{"formula": "the gas-phase oxidative addition Ru(cod)(CO)2 + CH4 → RuH(CH3)(cod)(CO)2", "case": "cod: 1,5-cyclooctadiene", "xc": "ωB97X-D3(BJ)", "Hirshfeld charge at the Ru center of the product [e]": 0.30}